First-principles data

## BeHg2PbS4 [P-42m]
optB86b-vdW results
computed band gap: 0.16 eV